DFT results

Formula	Space group	Case	Method	Remark	Result
gaseous B(SiMe3)Cl2⁺	-	doublet, cation of: dichloro(trimethylsilyl)borane	ωB97X-D3(BJ)	-	Hirshfeld charge on B 0.19 e; Hirshfeld charge on the trimethylsilyl ligand 0.57 e; Hirshfeld partial charge on each chlorine atom 0.12 e; B Hirshfeld spin population 0.34; Hirshfeld spin population on the trimethylsilyl ligand 0.39; spin population (Hirshfeld) of each chlorine atom 0.14
the gas-phase dissociative electron attachment e⁻ + InCl(NEt2) → In(NEt2) + Cl⁻	-	-	ωB97M-V//ωB97X-D3(BJ)	not checked against measurements	0 K thermochemical threshold energy -1.11 eV
single W atom adsorbed on Ru(10$\bar{1}$0)	-	-	r²SCAN+rVV10	this method missed its lab check on barriers; the slab's magnetism may be an artefact	E$_{a}$ for hopping along the fast-diffusion direction 0.517 eV; adatom migration barrier for hopping in the second most favourable direction 1.472 eV; E$_{exch}$, barrier for swapping with a top-layer atom 1.553 eV
MoO$_{2}$F* → MoO$_{2}$* + F* on Mo(111)	-	-	harmonic transition-state theory on rev-vdW-DF2	this method missed its lab check on barriers; the saddle has no imaginary mode on a rigid slab	log10 k$_{fwd}$ (s⁻¹) at 200 °C 10.3; log10 k$_{fwd}$ (s⁻¹) at 300 °C 10.8; log10 k$_{fwd}$ (s⁻¹) at 400 °C 11.2; log10(k$_{rev}$/s⁻¹) at 300 °C, per site at unit coverages 11.8
polar Pca2₁ phase of HfO$_{2}$ with 6.25 cat.% Ce	-	stress-free, one SQS (Hf$_{30}$Ce$_{2}$O$_{64}$), homogeneous switching, polar layers become spacers and spacers become polar	r²SCAN	not checked against measurements; another path to the same state is lower	polarization switching barrier 57.2 meV per formula unit
the gas-phase ligand exchange PtCl2(CO)2 + SiH2Cl2 → PtHCl(CO)2 + SiHCl3	-	-	PW6B95-D3(BJ)//ωB97X-D3(BJ)	not checked against measurements	ΔH‡ (298 K, singlet path, vs. separated reactants) 99.5 kJ mol⁻¹
clean (110) surface of tungsten	-	reaction [S]* + HfCl4 → Cl* + [S]HfCl3* at a full inhibitor layer of 1,2-ethanedithiol (bound by ethanedithiol → C2H4* + 2 S* + H2; 2.0 per nm²), 1.48 nm² slab cell, gas phase at 10 Pa	transition-state theory on optB88-vdW//r²SCAN+rVV10	not checked against measurements; the product can fall back, so it assumes a further step that takes 1 s; with estimated vibrations	log10 of the net rate per site in s⁻¹ at 150 °C, for this reaction in the absence of competing ones -4.3; log10 of the net rate per site in s⁻¹ at 250 °C, for this reaction in the absence of competing ones -6.1; log10 of the net rate per site in s⁻¹ at 350 °C, for this reaction in the absence of competing ones -7.4
organosilicate glass (SiCOH) with 25% of the bridging O atoms replaced by CH$_{2}$ (Si$_{32}$C$_{16}$O$_{48}$H$_{32}$ supercell)	-	reaction Si-O + H2O → Si-OH + H-O of one molecule with one Si-O bond, for one representative 1.63 Å Si–O bond, attacked Si coordinated by 2 O and 2 C, leaving O by 2 Si, Si–O–Si angle 145°	transition-state theory on r²SCAN+rVV10	not checked against measurements; the glass is a bond-switching model; rough, as the saddle's unstable mode wasn't resolved; no tunnelling or back reaction	log10 of the pre-exponential factor in s⁻¹ at 900 °C, including the zero-point contribution 11.2
gas-phase dissociative ionization e⁻ + TiF4(PMe3) → TiF3(PMe3)⁺ + F + 2 e⁻	-	-	PBE0-D3(BJ)//ωB97X-D3(BJ)	not checked against measurements	0 K thermochemical threshold energy 11.68 eV
a-In–Ga–Zn–O with cation ratio In:Ga:Zn = 1:1:2	-	O atom (bonded to 2 In and 2 Zn at 1.93 to 2.17 Å), pristine, quenched model 6	r²SCAN with semicore states	such values missed their lab check; a learned potential made the glass	¹⁷O C_Q -1.08 MHz
tetragonal rutile SnO$_{2}$	-	substitutional Ti impurity at the Sn site, defect conc. 1E20/cm³, charge 0	r²SCAN + T-matrix and Boltzmann transport	this method missed its lab check	mean phonon relaxation rate due to defect scattering at 1.5 THz 0.34 ns⁻¹; mean phonon relaxation rate due to defect scattering at 2 THz 1.0 ns⁻¹; mean phonon relaxation rate due to defect scattering at 3 THz 7.2 ns⁻¹; mean phonon relaxation rate due to defect scattering at 4 THz 14 ns⁻¹; mean phonon relaxation rate due to defect scattering at 6 THz 41 ns⁻¹; mean phonon relaxation rate due to defect scattering at 8 THz 81 ns⁻¹
aqueous conversion of [Pb(C3H4N2)(OH)(H2O)2]⁺ (seesaw, singlet, ligand bound by 1 ring N, protonated at ring N) to [Pb(C3H4N2)(OH)]⁺ (bent, singlet, ligand bound by 1 ring N, protonated at ring N)	-	balanced by liquid water; ligand, in any protonation state: imidazole	LC-ωPBE-D3(BJ)/SMD//B3LYP-D4 with no outer waters	not checked against measurements	standard free energy change ΔG° at 25 °C 0.0 kJ mol⁻¹
polar Pca2₁ phase of Hf$_{0.5}$Zr$_{0.5}$O$_{2}$ with 6.25 cat.% Gd and compensating vacancies on 1.56% of O sites	-	biaxially strained (+2%) (111) film, one Hf$_{15}$Zr$_{15}$Gd$_{2}$O$_{63}$ special quasi-random supercell, monodomain state, direction 1 the long axis and direction 3 the polar axis, with P measured from fluorite	r²SCAN	not checked against measurements	elastic modulus C44 76 GPa; elastic modulus C55 49 GPa; elastic modulus C66 91 GPa
near-interface V_N, Si$_{3}$N$_{4}$ on the polar faces of GaN	-	1.5 Å into the amorphous Si3N4 from interface 1, the Ga face, (0001), of GaN against Si3N4, at a site bonded to 1 Ga + 2 Si, Fermi level at the VBM of GaN, against N2 molecules	r²SCAN	one site in one model; the defect moves or rebonds away from this site; not checked against measurements	defect formation energy in charge state +1 0.91 eV; defect formation energy in charge state 0 2.82 eV; defect formation energy in charge state -1 4.25 eV
β-Si$_{3}$N$_{4}$(0001) with 6.0 × 10¹⁴ cm⁻² OH and 6.0 × 10¹⁴ cm⁻² NH	-	reaction O-H* + Hf(OiPr)4 → O-Hf(OiPr)3* + iPrOH (Hf(OiPr)4 = tetraisopropoxohafnium), 1.50 nm² supercell	ωB97M-V//r²SCAN+rVV10	not checked against measurements; the slab has a lower form	ΔE$_{r}$ for forming the adsorbed products from the non-interacting reactants -1.88 eV; overall reaction energy, separated reactants to separated products -0.88 eV; desorption energy of the gaseous by-product 1.00 eV
gas-phase reaction Al(dmap)I2 → Al(dmap)I + I	-	dmap: 1-dimethylamino-2-propoxide	rev-vdW-DF2//PBE0-D3(BJ)	not checked against measurements	298 K enthalpy of reaction 341.1 kJ mol⁻¹
otherwise H-covered Si(001)-2×1, with one Ga atom as the first atom's partner in its dimer	-	reaction Cl* + H* → HCl(g) (recombinative desorption) at neighbouring atoms of two dimers in one row (Si-Cl and Si-H), no H on Ga, 2.36 nm² cell	transition-state theory on HSE06-D3(BJ)//r²SCAN+rVV10	r2SCAN+rVV10 missed its lab check on barriers; a lower path may exist; the products lie above the transition state	log k (base 10, s⁻¹), 400 °C -7.8; log k (base 10, s⁻¹), 600 °C -2.8; log k (base 10, s⁻¹), 800 °C 0.3; log k (base 10, s⁻¹), 1000 °C 2.4
Ta(NH)I* + H* → Ta(NH)* + HI* on the N-terminated ε-TaN(10$\bar{1}$1) surface	-	-	harmonic transition-state theory on optB88-vdW//rev-vdW-DF2	the same calculation in rev-vdW-DF2 missed its lab check on barriers; only an estimate, as no saddle converged	log10 of the forward rate constant in s⁻¹ at 200 °C, per site at unit coverages -13.3; log10 of the forward rate constant in s⁻¹ at 300 °C, per site at unit coverages -8.5; log10 of the forward rate constant in s⁻¹ at 400 °C, per site at unit coverages -5.1
a-HfO$_{2}$ (6.7 OH/nm²)	-	tetrakis(dimethylamido)hafnium adsorbed on a full inhibitor layer of hexafluoroacetylacetone (enol) (bound by Hhfac + OH* → C5HO2F6* + H2O; 2.5 per nm²), 1.19 nm² slab cell, gas phase at 10 Pa	transition-state theory on optB88-vdW//r²SCAN+rVV10	not checked against measurements; one patch of a glass that a learned potential made; with estimated vibrations	common logarithm of the fraction of sites occupied by the intact molecule at equilibrium at 250 °C, disregarding reactions -7.3
Σ75 (7-51)[11-2] symmetric tilt grain boundary in fluorite NiSi2	-	-	GGA-PBEsol	not checked against measurements; a lower structure may exist; may depend on the cell's size	grain boundary energy per unit area 0.937 J/m^2
gas-phase dissociative electron attachment e⁻ + BCl(OiPr) → BCl⁻ + OiPr	-	-	B2GP-PLYP-D3(BJ)//ωB97X-D3(BJ)	not checked against measurements	0 K thermochemical threshold energy 4.42 eV
amorphous InGaZnO4 (cooled at 3 K/ps)	-	Ga atom (bonded to 4 O; 2.83 Å from the defect) at an O vacancy (charge +2; the missing O was bonded to 1 In, 2 Ga and 1 Zn; nearest metals In at 2.2 Å, Zn at 2.4 Å, Ga at 2.5 Å, Ga at 2.8 Å and In at 3.1 Å)	r²SCAN	not checked against measurements; a learned potential made the glass; without the cell's charged background, about 0.2 eV higher per unit of positive charge; with the core hole its sign may differ	initial-state Ga 1s core-level binding energy shift relative to the Ga average in the defect-free film 0.15 eV; initial-state contribution to the Ga 1s binding energy shift, referenced to the same atom with no defect present 0.18 eV
tetragonal WSi$_{2}$	#139	B interstitial defect, most favorable B site, 4 Si + 4 W coordination, μ_B = μ(α-rhombohedral B)	r²SCAN	not checked against measurements	heat of solution without zero-point correction 2.76 eV
HiPr-amd adsorbed on Al/Ni-terminated NiAl(110)	-	HiPr-amd: N,N'-diisopropylacetamidine	rev-vdW-DF2	this method missed its lab check on binding energies	harmonic Gibbs free energy of adsorption at 10 Pa and 200 °C 0.08 eV; harmonic Gibbs free energy of adsorption at 10 Pa and 300 °C 0.37 eV; harmonic Gibbs free energy of adsorption at 10 Pa and 400 °C 0.67 eV
electron-induced loss of a singly charged iodine cation from gas-phase RhOI leaving neutral RhO and 2 free electrons	-	-	ωB97M-V//ωB97X-D3(BJ)	not checked against measurements; includes a large, rough spin-orbit shift	0 K thermochemical threshold energy 12.44 eV
wurtzite GaN	P63mc	Ca on Ga's site, charge -1, no free-carrier scattering, 1e20 defects/cm³, averaged over directions	HSE06 (partly with r²SCAN force constants) + T-matrix and Boltzmann transport	the same calculation in r2SCAN missed its lab check on dopants that give free carriers; the defect's scattering is probably a little low	loss of lattice thermal conductivity (LTC) at 300 K 43 %; defect contribution to the thermal resistivity at 300 K 3.1 m K/kW
Mo(N(CH3)2)2 adsorbed on Si-terminated tetragonal MoSi2(112)	-	-	RPBE//rev-vdW-DF2	the same calculation in rev-vdW-DF2 missed its lab check	formation energy referenced to solid Mo and gas-phase CH$_{4}$, NH$_{3}$ and H$_{2}$ 3.37 eV
zincite (ZnO)	-	substitutional Ti impurity at the Zn site, μ$_{i}$ = μ$_{i}$(pure element) for every species	rev-vdW-DF2 with HSE06 band edges	not checked against measurements	midgap formation energy -5.09 eV; energetically most favorable charge state, Fermi level halfway between VBM and CBM 2 e
gaseous SiF(SH)	-	name: fluoro(sulfanyl)silicon	ωB97X-D3(BJ)	-	zero-point vibrational energy (ZPVE) 0.340 eV
P42/nmc-phase ZrO$_{2}$ with 3.12% La and 3.12% Y cation substitution, compensated by vacancies on 1.56% of the O sites	-	fully relaxed, single Zr$_{30}$LaYO$_{63}$ SQS	HSE	the same calculation in r2SCAN+rVV10 missed its lab check	mean static dielectric constant at fixed strain 49.2; lowest principal clamped static permittivity ε^S 21.0; intermediate principal static dielectric constant (strain-clamped) 60.0; maximum principal value of the clamped static dielectric tensor (constant strain) 66.6
stepped (0001) surface of 4H-SiC (bilayer step height), all other surface sites capped by H	-	reaction CH3* + H* → CH4(g) (recombinative desorption) at two neighbouring atoms of a step's edge (C-CH3 and C-H), 2.62 nm² surface cell	HSE06-D3(BJ)//r²SCAN+rVV10	r2SCAN+rVV10 missed its lab check on barriers; a higher saddle may lie on the way; a spin crossing wasn't calculated; its electronic state is in doubt; the saddle covers only part of the step	activation energy of the reverse reaction starting from the adsorbed products 0.69 eV
NH2 adsorbed on bare α-Al2O3(0001)	-	coverage 0.73 per nm², intact	RPBE-D3//r²SCAN+rVV10	not checked against measurements	binding energy to the surface (negative if bound) -1.64 eV